First-principles data

clean AlN(10$\bar{1}$0) slab, surface Al atom (bonded to 3 N, and to F of the adsorbate; 0.1 Å below the adsorbate-free surface's top heavy atom; one of 2 alike) beside reacted SiF4 (split into F3Si (on Al and N) and F (on Al)), 1.08 nm⁻² coverage by r2SCAN+rVV10 (remark: other products may be lower) -> smallest bonded Al–N distance 1.77 angstrom, longest Al–N bond length 1.88 angstrom, d(Al–F_ads) 1.91 angstrom